thallium tin trichloride (TlSnCl3) [R3c], neutral antisite Sn on the Tl sublattice, supercell of 30 atoms by GGA-PBEsol -> net spin moment of the cell 1 μB, largest spin moment on one atom 0.267 μB
Ag2Ga2SeTe3 [C2], Sb incorporated on the Te sublattice (site 2 of 2), 1 of 12 replaced by OFR2 (remark: doubtful: the moment doesn't fit the electron count, so bands are partly filled on this k-mesh) -> net spin moment of the cell 0.890 μB, largest spin moment on one atom 0.174 μB
TiN3Cl3 [P-1], O incorporated on the Cl sublattice (site 3 of 3), 8.33% O doping by MGGAC -> net spin moment of the cell 1.001 μB, largest spin moment on one atom 0.462 μB
bridgmanite (magnesium metasilicate), Bi incorporated on the Mg sublattice, 1 of 8 replaced by GGA-PBEsol -> net spin moment of the cell 0.926 μB, largest spin moment on one atom 0.191 μB